Simulation summary

According to r²SCAN+U, monoclinic Cu8Al15SbO32 in C2/m has a bulk elastic modulus of 196 GPa.